DFT results

[r2SCAN on HSE06 geometries] monoclinic zirconia (P2_1/c, #14), pair made of the H interstitial and an O interstitial, charge 0, spin 1/2, about C1 symmetry, nucleus: Zr with 8 O at 2.06 to 2.31 Å, 2.2 Å from the atom with the most spin (remark: this charge is never the stable one; the isotropic part lacks core polarization; in a test radical the isotropic part was over 25% off the all-electron value): ⁹¹Zr anisotropic hyperfine coupling constant b (A∥ = a + 2b) = 0.73 MHz